Computed values

We ran r2SCAN+rVV10 on Sr2PdSi (space group R3m, No. 160) and found that its imaginary dielectric function ε2 (interband only) at 0.5 eV is 52, its imaginary dielectric function ε2 (interband only) at 0.75 eV is 40, its imaginary dielectric function ε2 (interband only) at 1 eV is 25, its imaginary dielectric function ε2 (interband only) at 1.25 eV is 15, its imaginary dielectric function ε2 (interband only) at 1.5 eV is 13 and its imaginary dielectric function ε2 (interband only) at 2 eV is 5.3.

We ran r2SCAN meta-GGA on Ca2Pt7GaSi3 (space group I-4m2, No. 119) and found that its imaginary dielectric function ε2 (interband only) at 3 eV is 12 and its imaginary dielectric function ε2 (interband only) at 5 eV is 7.0.

When Ag5AsO6 (space group C2/m) is calculated with r2SCAN meta-GGA, the imaginary dielectric function ε2 (interband only) at 0.5 eV is 39, the imaginary dielectric function ε2 (interband only) at 0.75 eV is 20, the imaginary dielectric function ε2 (interband only) at 1 eV is 9.6, the imaginary dielectric function ε2 (interband only) at 1.25 eV is 5.9, the imaginary dielectric function ε2 (interband only) at 1.5 eV is 4.1 and the imaginary dielectric function ε2 (interband only) at 2 eV is 2.7.

When Mg2TiPt9 (space group P4/mmm) is calculated with r2SCAN meta-GGA, the imaginary dielectric function ε2 (interband only) at 0.5 eV is 28, the imaginary dielectric function ε2 (interband only) at 0.75 eV is 37, the imaginary dielectric function ε2 (interband only) at 1 eV is 35, the imaginary dielectric function ε2 (interband only) at 1.25 eV is 37, the imaginary dielectric function ε2 (interband only) at 1.5 eV is 34 and the imaginary dielectric function ε2 (interband only) at 2 eV is 46.

When La3Pt8In (space group R3m, No. 160) is calculated with r2SCAN meta-GGA, the imaginary dielectric function ε2 (interband only) at 0.5 eV is 73, the imaginary dielectric function ε2 (interband only) at 0.75 eV is 41, the imaginary dielectric function ε2 (interband only) at 1 eV is 27, the imaginary dielectric function ε2 (interband only) at 1.25 eV is 25, the imaginary dielectric function ε2 (interband only) at 1.5 eV is 25 and the imaginary dielectric function ε2 (interband only) at 2 eV is 23.

When YNi4Zn (space group F-43m, No. 216) is calculated with r2SCAN meta-GGA, the imaginary dielectric function ε2 (interband only) at 0.5 eV is 56, the imaginary dielectric function ε2 (interband only) at 0.75 eV is 81, the imaginary dielectric function ε2 (interband only) at 1 eV is 46, the imaginary dielectric function ε2 (interband only) at 1.25 eV is 39, the imaginary dielectric function ε2 (interband only) at 1.5 eV is 36 and the imaginary dielectric function ε2 (interband only) at 2 eV is 18.

We ran r2SCAN meta-GGA on Pt3Zn (space group I4/mmm, No. 139) and found that its imaginary dielectric function ε2 (interband only) at 0.5 eV is 65, its imaginary dielectric function ε2 (interband only) at 0.75 eV is 62, its imaginary dielectric function ε2 (interband only) at 1 eV is 74, its imaginary dielectric function ε2 (interband only) at 1.25 eV is 61, its imaginary dielectric function ε2 (interband only) at 1.5 eV is 46 and its imaginary dielectric function ε2 (interband only) at 2 eV is 36.

We ran r2SCAN meta-GGA on BaAg3Si (space group P4/nmm, No. 129) and found that its imaginary dielectric function ε2 (interband only) at 3 eV is 7.6 and its imaginary dielectric function ε2 (interband only) at 5 eV is 4.8.